Computed values

FeGa2Al6 [P-62m], (10-10) surface, film thickness 18.2 Å by r²SCAN -> specific surface energy 0.9 J/m2
MgPt7 [Fm-3m], substitutional copper on the platinum site (next to 12 Pt), 1-in-28 replacement by HSE -> electronic DOS in a window of about ±0.4 eV centered on the Fermi energy 0.765 states/eV per atom
M-type LuTaO4, substitutional lead on the lutetium site, 1-in-4 replacement by r2SCAN+rVV10 -> calculated largest gap near EF 2.841 eV, calculated energy of the lowest unoccupied state relative to the highest occupied state 0.000 eV
Ga4NPAs2 [I-42m] by HSE -> calculated band gap 1.0 eV